Simulation summary

Ba3Cd3Ga6Li2Zn (C2) was studied in r2SCAN+D4 (remark: doubtful: it includes the strain energy of another functional's geometry), where its mixing enthalpy with respect to Imm2 BaZnCdGa2 and Imm2 BaLiCdGa2 equals 0.020 meV/atom.